First-principles data

[r²SCAN+rVV10] bare cubic TaN(100), distorted, surface Ta atom (bonded to 5 N, and to F of the adsorbate; 0.6 Å below the adsorbate-free surface's top heavy atom; one of 2 alike) beside intact adsorbed BF3, coverage 0.65 per nm² (remark: the thin slab distorts; the surface is metastable, as it has a lower form): Ta-N bond length (min) = 2.19 Å, maximum Ta–N bond length = 2.34 Å, d(Ta–F_ads) = 2.22 Å
[PBEsol on r²SCAN geometries] an extra Sn atom in amorphous W64B20N16, relaxed from the largest voids, mean over sites (remark: the same calculation in r2SCAN missed its lab check; a learned potential made the glass; a lower path may be missing; other atoms move most in some hops; single hops understate the barrier to diffusion): min Em (single hop) = 3.56 eV
[r²SCAN+rVV10] Ti(OiPr)4 adsorbed on bare Si0.5Ge0.5(100), with buckled dimers (p(2×2)), coverage 0.41 per nm², intact (remark: this method missed its lab check; one random arrangement of the alloy): E_ads (negative for stable adsorption) = -2.73 eV
[GGA-PBEsol] Ruddlesden-Popper-type Sr₅Ti₄O₁₃ in which Sr is partly replaced by La and Na (1 and 1, respectively, per 2 formula units), most stable configuration found, fully relaxed (zero stress), space group P1, RP cell axes ordered a ≤ b, single domain, clamped, 0 K (remark: the same calculation in r2SCAN+rVV10 missed its lab check; a very soft mode makes the permittivity uncertain along one axis; functionals disagree on whether it's polar; the cell is polar, so this may be a frozen ferroelectric's response; its symmetry isn't settled): smallest principal static dielectric constant εs,min = 29.9, intermediate principal component of the diagonalized static dielectric tensor = 241, largest principal component of the total (electronic + ionic) static dielectric tensor = 540
[LAK on r²SCAN geometries] non-crystalline In-Ga oxide of metal composition In:Ga = 1:5, Ga atom (bonded to 4 O; 2.32 Å from the defect) at interstitial H (charge -1; as H on metal; nearest metals Ga at 1.7 Å, In at 1.8 Å, Ga at 2.3 Å, In at 2.8 Å and Ga at 3.6 Å) (remark: such values missed their lab check; a learned potential made the glass; usually not the lowest form at this charge): ⁷¹Ga quadrupolar coupling constant C_Q = 23.4 MHz
[dielectric-dependent range-separated hybrid r²SCAN] double Se vacancy on adjacent sites of one atomic plane in an isolated puckered SnSe monolayer (remark: an unsure charge correction; a charge is only barely stable; such values missed their lab check): ε(+/2+) − Ev = 0.66 eV, Ec − ε(+/2+) = 1.53 eV, defect level ε(+2/+1) with respect to the vacuum level = -4.42 eV
[r²SCAN+rVV10] Ta cluster of 5 atoms on β-Si₃N₄(101̄0) carrying 4.5 NH₂/nm² and 4.5 NH/nm², most stable cluster geometry obtained, surface reaction not included (remark: this method missed its lab check; may include a change of the surface itself; a much lower form may have been missed; rests on an intact structure that is metastable against reacting with the surface; the flat form may be barely stable, or a saddle; the flat form isn't level): binding energy per atom relative to isolated adatoms (positive = bound) = 3.36 eV, detachment energy of one atom to an isolated adatom = 4.86 eV, excess energy per atom relative to the bulk metal = 3.04 eV, Eb = (E_slab + n E_atom − E_cluster/slab)/n = 5.27 eV, dissociation energy into adsorbed 3-atom and 2-atom clusters = 6.01 eV
[r²SCAN-D4//ωB97X-D3(BJ)] the gas-phase dissociative ionization e⁻ + Nb(CF3)Cl4 → NbCl4⁺ + CF3 + 2 e⁻ (remark: not checked against measurements): 0 K thermochemical threshold energy = 9.11 eV
[HSE06//r²SCAN+rVV10] Cr adatom on bare InP(110) (remark: the same calculation in r2SCAN+rVV10 missed its lab check on barriers; the adatom is metastable, as it's lower once it enters or rearranges the surface; it may sink or react before it hops; it lies within the top layers, so is no ordinary adatom): minimum activation energy for surface diffusion by hopping = 0.314 eV
[rev-vdW-DF2] MoO₂Br adsorbate on the silicon-terminated (110) face of Mo₃Si already covered by 17.7 additional silicon atoms per square nanometer, slab cell with a surface area of 1.35 nm² (remark: the surface itself rearranges; the search may have missed a lower arrangement of the layer): adsorbate net charge from Bader charge analysis = -2.41 e, ΔΦ_ads = 0.30 eV, largest harmonic frequency of the adsorbed species = 667 1/cm
[r²SCAN] amorphous oxide with a metal composition of In:Ga:Zn = 2:1:3, O atom (bonded to 1 In and 4 Zn; 3.10 Å from the defect) at an O vacancy (charge 0; the missing O was bonded to 2 In and 1 Zn; nearest metals In at 2.0 Å, Zn at 2.3 Å, In at 2.6 Å, Zn at 2.6 Å and In at 3.0 Å) (remark: such values missed their lab check; a learned potential made the glass; it may ionize in a larger cell): ¹⁷O quadrupole coupling C_Q (eQV_zz/h) = -1.73 MHz, electric field gradient asymmetry parameter = 0.10
[RPBE-D3//r²SCAN+rVV10] GaEt3 adsorbed on Si(110), with one H on each top Si atom, coverage 0.80 per nm², intact (remark: not checked against measurements): E_ads (negative for stable adsorption) = -0.54 eV
[ωB97M-V/C-PCM//B3LYP-D4] reaction in which OH⁻, accompanied by N(CH₃)₄⁺, splits the Si–N bond of the silicon nitride model fragment SiH(OH)₂-NHSiH₃ in an aqueous medium, associative route in 1 M pre-associated etchant with 3 extra explicit solvent waters (remark: this method missed its lab check): reactant-complex free energy at 25 °C, referenced to the free reactants = -25.9 kJ/mol, Gibbs free energy of the first transition state (Si-O bond formation) relative to the separated reactants at 25 °C = 23.1 kJ/mol, relative Gibbs energy of the intermediate adduct (25 °C, separated reactants taken as zero) = -8.2 kJ/mol, free energy at 25 °C of the transition state TS2 for Si–N cleavage with 2-fold H transfer relative to the reactants at infinite separation = 37.9 kJ/mol, ΔG of the product complex vs. separated reactants (25 °C) = -42.6 kJ/mol
[r²SCAN on HSE06 geometries] zincite (zinc oxide), nearest-neighbor Cu_Zn–Vac_O pair, charge 0, spin 1/2, about Cs symmetry, nucleus: Zn with 3 O at 2.01 Å, 3.03 Å from the atom with the most spin, mean of 2 alike (remark: this charge is never the stable one): ⁶⁷Zn electric quadrupole coupling e²qQ/h = 4.43 MHz, Voronoi atomic spin population ρ = 0.003 electrons
[rev-vdW-DF2] O ingress at the Sc-terminated (010) face of ScSi, c shortest, b longest axis, 1.7 O nm⁻², surface minimum → subsurface minimum no more than 2.15 Å deep (remark: not checked against measurements; run without spin, though it may be magnetic): zero-point-exclusive overall barrier height = 2.22 eV, ZPE(TS) − ZPE(IS) = 0 eV, kinetic prefactor (300 °C) = 3.7e+12 s⁻¹
[GGA-PBEsol] α-cristobalite SiO₂(101) surface with 4.9 single silanol groups per nm², band of the Si-O stretch of OH bonded to Hf and Si (one mode per cell) at the reacting site after the step O-HfI3* + H2O → O-HfI2(OH)* + HI (earlier: HfI4 binds at O-H and loses I as HI), 1.6 nm² per periodic cell (remark: the product may have lower forms): average length of the stretching bonds = 1.691 Å
[HSE06 ΔSCF on r²SCAN geometries] non-crystalline Ga-Zn oxide of metal composition Ga:Zn = 5:1, O atom (neighbours Ga at 1.77 Å (which has 4 O), Ga at 1.78 Å (4 O); 2.84 Å from the defect) at an O vacancy (charge +2; the missing O was bonded to 3 Ga; nearest metals Ga at 2.2 Å, Ga at 2.4 Å, Ga at 2.5 Å, Ga at 2.5 Å and Ga at 2.8 Å) (remark: not checked against measurements; a learned potential made the glass; includes a lasting rearrangement of the glass; without the cell's charged background, about 0.2 eV higher per unit of positive charge): ΔBE(O 1s) relative to the O mean in the defect-free film = -0.60 eV
[r²SCAN ΔSCF on HSE06 geometries] Si₄O₅N₂/Si(001), Si atom (bonded to 3 O at 1.59 to 1.78 Å and 1 Si at 2.32 Å; 1.7 Å from the defect's centre; 0.9 Å into the amorphous Si4O5N2 from the interface) at an N vacancy (charge +1; 1.9 Å into the amorphous Si4O5N2 from the interface) in a stack (remark: atoms' shifts narrowly missed their lab check; one small model of the interface; atoms move off their sites; the frozen core made Si's shifts 12% too large in test molecules; includes this model's interface dipole): ΔEB(Si 2p) referenced to the mean EB inside the Si without the defect = 3.39 eV
[HISS] an O vacancy with added 2 H near the interface of amorphous Al2O3 on amorphous SiO2, 0.5 Å into the amorphous SiO2 from interface 1 (remark: one site in one model; shallow levels aren't counted; the passivant doesn't stay bonded at the defect; includes a wider rearrangement of the stack): stable charge state at the VBM of amorphous Al₂O₃ = 4 e, equilibrium charge state at EF = EC in a-Al₂O₃ = -2 e
[LAK on r²SCAN geometries] amorphous In-Ga-Zn oxide (In:Ga:Zn = 1:3:2), Zn atom (bonded to 4 O; 3.67 Å from the defect) at an O vacancy with one H 2.5 Å away (charge -1; as H on metal; the missing O was bonded to 2 In, 1 Ga and 1 Zn; the metals nearest to the vacant site are In at 1.8 Å, In at 1.9 Å, Ga at 2.3 Å, Zn at 2.5 Å and Zn at 3.7 Å) (remark: such values missed their lab check; a learned potential made the glass; metals trap two of the electrons, and in HSE06 such forms are almost never as stable as charge +1): C_Q(⁶⁷Zn) = 21.9 MHz
[binary-encounter-Bethe (BEB) theory on Hartree-Fock orbitals with an ωB97M-V threshold] gaseous Ru(NH2)(hfac)(CO)2, name: amidodicarbonyl(hexafluoroacetylacetonato)ruthenium (remark: not checked against measurements): peak electron-impact TICS = 26.4 Å², position of the maximum in the electron ionisation cross-section = 104 eV
[BEEF-vdW on rev-vdW-DF2 geometries] unmodified cobalt (0001), ordered monolayer of the carboxylic acid C13H10O2 (R-COOH → RCOO* + ½ H2, R = biphenyl-4-yl) (remark: not checked against measurements; a small difference, which magnifies errors): reaction energy per additional molecule as coverage goes from 3.17 to 3.81 nm⁻² (negative if favourable) = -2.3 eV, reaction energy per additional molecule as coverage goes from 3.81 to 4.76 nm⁻² (negative if favourable) = -0.6 eV
[ωB97M-V//ωB97X-D3(BJ)] intermediate minimum on the potential energy surface for the gas-phase ligand exchange RuOF₄ + Al(CH₃)₂Cl → RuOClF₃ + Al(CH₃)₂F, singlet state, after bond formation but before bond cleavage (remark: not checked against measurements): relative enthalpy ΔH at 298 K (isolated reactants taken as zero) = -118.8 kJ/mol
[PBEsol on r²SCAN geometries] Ni₂Al₃ (P3̄m1), Nb dissolved, rich limits from the elemental reference phases or the onset of spontaneous vacancy formation, neglecting secondary compound phases (remark: the same calculation in r2SCAN missed its lab check; this route is in doubt): equilibrium activation energy Q for diffusion via Al vacancies in the Ni-rich limit, measured from its lowest-energy site = 2.51 eV, equilibrium activation energy for diffusion by the Al vacancy mechanism, relative to its most stable site (Al-rich limit) = 3.55 eV